Calculated properties

Task: estimate the Meep, on r2SCAN result for PrMgGa in P-62m.
Answer: wire grid polarizer contrast ratio at 248 nm 22.7 dB and pass-axis transmittance of the wire grid at 248 nm 47 %

Task: estimate the Boltzmann equation in r2SCAN+rVV10, with S's mass set to 79 result for orthorhombic SiS2 in Ibam (temperature: 300, mass of: S, mass: 79.0).
Answer: directionally averaged κL at room temperature from the r2SCAN phonon BTE with one element's mass altered 8.63 W m⁻¹ K⁻¹, r2SCAN Boltzmann-transport lattice thermal conductivity κl along the best-conducting direction at room temperature after mass substitution on one element 24.37 W m⁻¹ K⁻¹, minimum over directions of the lattice thermal conductivity κl at room temperature from r2SCAN Boltzmann transport with mass substitution on one element 0.72 W m⁻¹ K⁻¹, κL,max/κL,min at room temperature (r²SCAN, BTE, mass of one element modified) 33.81, κ_lat (avg., isotopically pure, 300 K, r2SCAN-BTE, mass of one element modified) 8.87 W m⁻¹ K⁻¹ and mean phonon Γ/ω at room temperature (r2SCAN BTE, atomic mass of one species altered) 1.86 %